With HSE06 on r²SCAN geometries, we obtain for an O atom (neighbours In at 2.02 Å (which has 5 O), In at 2.05 Å (5 O), In at 2.19 Å (6 O); 2.14 Å from the defect) at an O vacancy (charge +2; the missing O was bonded to 4 In; nearest metals In at 2.3 Å, In at 2.3 Å, In at 2.5 Å, In at 2.7 Å and Ga at 3.8 Å) in non-crystalline In-Ga oxide of metal composition In:Ga = 2:1 (remark: such values missed their lab check; a learned potential made the glass) a quadrupole coupling C_Q of ¹⁷O of 6.36 MHz and a field-gradient asymmetry η of 0.58.
Calculations on an O atom (bonded to 2 Ga and 1 Zn; 2.11 Å from the defect) at an O vacancy (charge +2; the missing O was bonded to 1 Ga and 3 Zn; nearest metals Ga at 2.1 Å, Zn at 2.7 Å, Zn at 2.8 Å, Zn at 2.9 Å and Ga at 3.2 Å) in amorphous Ga-Zn oxide (Ga:Zn = 1:1) with LAK on r²SCAN geometries (remark: such values missed their lab check; a learned potential made the glass; includes a lasting rearrangement of the glass) yield a quadrupole coupling C_Q of ¹⁷O of 4.39 MHz.
Calculations on an O atom (bonded to 1 In and 2 Ga at 1.86 to 2.13 Å) in non-crystalline In-Ga oxide of metal composition In:Ga = 1:5 (pristine, quenched model 8) with LAK on r²SCAN geometries (remark: such values missed their lab check; a learned potential made the glass) yield a quadrupole coupling C_Q of ¹⁷O of 3.55 MHz.
Calculations on an O atom (bonded to 2 In and 1 Ga; 1.60 Å from the defect) at interstitial H (charge +1; as a hydroxyl; nearest metals Ga at 2.3 Å, Ga at 2.5 Å, In at 2.7 Å, In at 2.8 Å and Ga at 3.3 Å) in non-crystalline In-Ga oxide of metal composition In:Ga = 1:1 with HSE06 on r²SCAN geometries (remark: such values missed their lab check; a learned potential made the glass; includes a lasting rearrangement of the glass) yield a quadrupole coupling C_Q of ¹⁷O of 3.02 MHz.
Calculations on an O atom (bonded to 1 In and 2 Ga; 2.45 Å from the defect) at interstitial H (charge -1; as H on metal; nearest metals Ga at 1.6 Å, Ga at 2.0 Å, Ga at 2.9 Å, Ga at 3.0 Å and In at 3.1 Å) in non-crystalline In-Ga oxide of metal composition In:Ga = 1:2 with LAK on r²SCAN geometries (remark: such values missed their lab check; a learned potential made the glass; usually not the lowest form at this charge) yield a quadrupole coupling C_Q of ¹⁷O of 4.62 MHz.
Calculations on an O atom (bonded to 2 In, 1 Ga and 1 Zn; to 1 In, 1 Ga and 1 Zn without the defect; 2.43 Å from the defect) at interstitial H (charge -1; as H on metal; nearest metals In at 1.9 Å, In at 1.9 Å, Zn at 2.3 Å, In at 2.7 Å and Ga at 3.3 Å) in amorphous In-Ga-Zn oxide (In:Ga:Zn = 3:2:1) with LAK on r²SCAN geometries (remark: such values missed their lab check; a learned potential made the glass; usually not the lowest form at this charge) yield a quadrupole coupling C_Q of ¹⁷O of -2.33 MHz.
Calculations on an O atom (bonded to 4 In; 3.23 Å from the defect) at an O vacancy (charge 0; the missing O was bonded to 3 In; nearest metals In at 1.8 Å, In at 1.9 Å, In at 2.4 Å, Zn at 3.0 Å and In at 3.8 Å) in non-crystalline In-Zn oxide of metal composition In:Zn = 5:1 with HSE06 on r²SCAN geometries (remark: such values missed their lab check; a learned potential made the glass) yield a quadrupole coupling C_Q of ¹⁷O of 1.42 MHz.
Calculations on an O atom (bonded to 2 In and 2 Zn; 3.61 Å from the defect) at an O vacancy holding one H (charge +1; as H on metal; the missing O was bonded to 2 In and 2 Zn; nearest metals Zn at 1.7 Å, In at 2.0 Å, In at 2.6 Å, Zn at 2.8 Å and Zn at 3.0 Å) in a-In–Ga–Zn–O with cation ratio In:Ga:Zn = 5:1:6 with HSE06 on r²SCAN geometries (remark: such values missed their lab check; a learned potential made the glass) yield a quadrupole coupling C_Q of ¹⁷O of 2.04 MHz.
Calculations on an O atom (bonded to 1 Ga and 2 Zn; 2.91 Å from the defect) at an O vacancy (charge +2; the missing O was bonded to 1 Ga and 2 Zn; nearest metals Ga at 1.8 Å, Zn at 2.1 Å, Zn at 2.5 Å, Zn at 3.2 Å and Zn at 3.6 Å) in non-crystalline Ga-Zn oxide of metal composition Ga:Zn = 1:5 with HSE06 on r²SCAN geometries (remark: such values missed their lab check; a learned potential made the glass) yield a quadrupole coupling C_Q of ¹⁷O of 4.65 MHz.
Calculations on an O atom (bonded to 1 In, 1 Ga and 1 Zn; 3.13 Å from the defect) at interstitial H (charge -1; as H on metal; nearest metals Zn at 1.6 Å, In at 1.9 Å, Ga at 2.5 Å, Ga at 3.0 Å and Ga at 3.4 Å) in a-In–Ga–Zn–O with cation ratio In:Ga:Zn = 1:1:2 with HSE06 on r²SCAN geometries (remark: such values missed their lab check; a learned potential made the glass; usually not the lowest form at this charge; includes a lasting rearrangement of the glass) yield a quadrupole coupling C_Q of ¹⁷O of 5.30 MHz.
With LAK on r²SCAN geometries, we obtain for an O atom (bonded to 3 In and 1 Ga; 3.12 Å from the defect) at an O vacancy holding one H (charge -1; as H on metal; the missing O was bonded to 1 In, 1 Ga and 1 Zn; nearest metals In at 1.8 Å, Zn at 2.1 Å, Ga at 2.3 Å, In at 3.2 Å and In at 3.3 Å) in a-In–Ga–Zn–O with cation ratio In:Ga:Zn = 2:3:1 (remark: such values missed their lab check; a learned potential made the glass; it may ionize in a larger cell; metals trap two of the electrons, and in HSE06 such forms are almost never as stable as charge +1; includes a lasting rearrangement of the glass) a quadrupole coupling C_Q of ¹⁷O of 2.59 MHz.
With LAK on r²SCAN geometries, we obtain for an O atom (neighbours Ga at 1.86 Å (which has 4 O), Ga at 2.04 Å (5 O), Zn at 2.14 Å (5 O), In at 2.41 Å (6 O); 2.33 Å from the defect) at an O vacancy (charge +2; the missing O was bonded to 2 Ga and 1 Zn; nearest metals Ga at 2.0 Å, Zn at 2.2 Å, Ga at 2.2 Å, Ga at 2.9 Å and Ga at 2.9 Å) in a-In–Ga–Zn–O with cation ratio In:Ga:Zn = 1:3:2 (remark: such values missed their lab check; a learned potential made the glass) a quadrupole coupling C_Q of ¹⁷O of -2.26 MHz and a field-gradient asymmetry η of 0.48.
With DFT-r2SCAN, we obtain for an O atom (bonded to 3 In and 1 Zn; 3.56 Å from the defect) at an O vacancy (charge +2; the missing O was bonded to 4 In; nearest metals In at 2.4 Å, In at 2.4 Å, In at 2.7 Å, In at 2.9 Å and Zn at 3.6 Å) in non-crystalline In-Zn oxide of metal composition In:Zn = 2:1 (remark: such values missed their lab check; a learned potential made the glass) a quadrupole coupling C_Q of ¹⁷O of 3.00 MHz and a field-gradient asymmetry η of 0.27.
Calculations on an O atom (bonded to 2 In and 2 Zn; 3.06 Å from the defect) at an O vacancy (charge 0; the missing O was bonded to 2 In and 2 Zn; nearest metals Zn at 2.1 Å, Zn at 2.2 Å, In at 2.3 Å, In at 2.6 Å and Zn at 3.3 Å) in non-crystalline In-Zn oxide of metal composition In:Zn = 1:2 with DFT-r2SCAN (remark: such values missed their lab check; a learned potential made the glass) yield a quadrupole coupling C_Q of ¹⁷O of -1.67 MHz and a field-gradient asymmetry η of 0.77.
Calculations on an O atom (bonded to 2 In, 1 Ga and 1 Zn; 3.88 Å from the defect) at an O vacancy with one H 3.0 Å away (charge -1; as H on metal; the missing O was bonded to 1 In and 2 Zn; the metals nearest to the vacant site are In at 1.5 Å, Zn at 1.7 Å, Zn at 2.6 Å, Ga at 3.1 Å and Zn at 3.1 Å) in a-In–Ga–Zn–O with cation ratio In:Ga:Zn = 1:1:4 with HSE06 on r²SCAN geometries (remark: such values missed their lab check; a learned potential made the glass; metals trap two of the electrons, and in HSE06 such forms are almost never as stable as charge +1; the sign means little, as η is near 1) yield a quadrupole coupling C_Q of ¹⁷O of 2.95 MHz.
Calculations on an O atom (bonded to 4 In; 3.84 Å from the defect) at an O vacancy (charge +2; the missing O was bonded to 4 In; nearest metals In at 2.0 Å, In at 2.2 Å, In at 2.3 Å, In at 2.3 Å and Ga at 3.4 Å) in a-In–Ga–Zn–O with cation ratio In:Ga:Zn = 10:1:1 with HSE06 on r²SCAN geometries (remark: such values missed their lab check; a learned potential made the glass) yield a quadrupole coupling C_Q of ¹⁷O of 3.31 MHz.